Within PBEsol, the (3 -1 1) face of Co (Fm-3m) (unreconstructed, vicinal to (100)) (remark: not checked against measurements) is found to have a work function of 4.6 eV.